Q: What does DFT-HSE06 give for tetragonal Mg4PdCu (#97)?
A: The V/N is 18.6 A^3/atom.

Q: What does HSE06+D3(BJ) give for monoclinic NbMoS4 (#6)?
A: The V/N is 17.1 A^3/atom.